DFT results

TlAlTe<sub>2</sub> (C2/m) by r2SCAN+rVV10 => electron mass parallel to the b-axis 0.21 m_0, electron effective mass along [10−1] 0.23 m_0, electron mass 7° off the [101] direction 0.32 m_0
CsNF<sub>6</sub> (R-3m) by r²SCAN => electron effective mass in the ab plane 2.1 m_0, c-axis electron effective mass 1.9 m_0